[r²SCAN+rVV10] NpI3 (neptunium triiodide) (Cmcm, No. 63): mean Bader atomic volume of neptunium = 22.8 Å³, mean Bader atomic volume of iodine = 42.8 Å³
[r²SCAN+U] MgCr2O2(PO4)2 (Fddd, No. 70): mean Bader atomic volume of magnesium = 5.8 Å³, mean Bader atomic volume of chromium = 7.0 Å³, mean Bader atomic volume of phosphorus = 2.7 Å³, mean Bader atomic volume of oxygen = 12.9 Å³
[r2SCAN] Nb2Ni2Ru (P4/mbm, No. 127): mean Bader atomic volume of niobium = 12.9 Å³, mean Bader atomic volume of nickel = 13.1 Å³, mean Bader atomic volume of ruthenium = 18.3 Å³
[r2SCAN] La2Pd4InGe3 (P-4m2): mean Bader atomic volume of lanthanum = 22.0 Å³, mean Bader atomic volume of palladium = 20.8 Å³, mean Bader atomic volume of indium = 19.3 Å³, mean Bader atomic volume of germanium = 18.5 Å³
[r2SCAN] Eu2RhSbO7 (Imma, No. 74): mean Bader atomic volume of europium = 15.1 Å³, mean Bader atomic volume of rhodium = 12.0 Å³, mean Bader atomic volume of antimony = 9.1 Å³, mean Bader atomic volume of oxygen = 12.6 Å³
[r2SCAN] Au2GeBi (R3m, No. 160): mean Bader atomic volume of gold = 24.2 Å³, mean Bader atomic volume of germanium = 16.1 Å³, mean Bader atomic volume of bismuth = 26.2 Å³
[r2SCAN] rhombohedral neodymium oxyfluoride: mean Bader atomic volume of neodymium = 16.3 Å³, mean Bader atomic volume of oxygen = 15.1 Å³, mean Bader atomic volume of fluorine = 13.5 Å³
[r2SCAN] La2Ag2Ti3O10 (I4/mmm, No. 139): mean Bader atomic volume of silver = 18.9 Å³, mean Bader atomic volume of lanthanum = 17.2 Å³, mean Bader atomic volume of titanium = 6.7 Å³, mean Bader atomic volume of oxygen = 12.0 Å³
[r2SCAN] Hf3Co2Ni (Cmmm, No. 65): mean Bader atomic volume of hafnium = 14.2 Å³, mean Bader atomic volume of cobalt = 17.6 Å³, mean Bader atomic volume of nickel = 17.6 Å³
[r²SCAN+U] Ca4NiO6 (R-3c, No. 167): mean Bader atomic volume of calcium = 11.5 Å³, mean Bader atomic volume of nickel = 6.8 Å³, mean Bader atomic volume of oxygen = 13.3 Å³
[r2SCAN] HfSn2 (Fddd, No. 70): mean Bader atomic volume of hafnium = 16.8 Å³, mean Bader atomic volume of tin = 25.1 Å³
[r2SCAN] NbIrIn (P-62m): mean Bader atomic volume of niobium = 14.5 Å³, mean Bader atomic volume of iridium = 21.0 Å³, mean Bader atomic volume of indium = 16.2 Å³